Computed values

formula, space group, theory, bulk modulus B0 [GPa]
BaScTe2F, P4/mmm, DFT-PBEsol, 55
tetragonal PbTe3, "P4/mmm, tetragonal", PET-OMAD-S (machine-learned potential), 47
Hg4CdS5, R3m, Stillinger-Weber (force field), 67
monoclinic CdCa2I2Br4, "C2/m, monoclinic", rVV10, 17
rhombohedral TlLi2PBr6, "R-3, rhombohedral", PET-OMat-S (machine-learned potential), 14
monoclinic YInSc2N4, "P2/m, monoclinic", PET-OMat-S (machine-learned potential), 173
GaAl3SbAs3, R3m, SevenNet-l3i5 (machine-learned potential), 59
tetragonal Ru3Cu3NbTa, "P4mm, tetragonal", DFT-PBEsol, 220
hexagonal Zn6ZrSc2, "P6/mmm, hexagonal", DFT-PBEsol, 96
monoclinic Al5Cu2Ru3, "P2/m, monoclinic", DFT-PBEsol, 181
hexagonal AgYSi, "P-6m2, hexagonal", DFT (r2SCAN), 81
GdPt5Al2, I4/mmm, DFT-PBEsol, 193
Ba3PbZr2O9, P-3m1, DFT-PBEsol, 149
cubic Ga6Ca4O13, "I-43m, cubic", HSE12s, 98
tetragonal Ca2LiPO, "P4/mmm, tetragonal", PBEsol+D3, 75
Mg2PdH4, I4/mmm, MACE-MPA-0 (machine-learned potential), 72